Simulation summary

We ran r2SCAN meta-GGA on Sn4AuCu3La2 (space group P-4m2) and found that its 5d-projected electron count per La site in the occupied bands is 2.2, its EF-referenced center of mass of the occupied La 5d partial DOS is -2.32 eV, its 4f-projected electron count per La site in the occupied bands is 0.2, its EF-referenced center of mass of the occupied La 4f partial DOS is -1.57 eV, its 3d-projected electron count per Cu site in the occupied bands is 9.7 and its EF-referenced center of mass of the occupied Cu 3d partial DOS is -3.30 eV.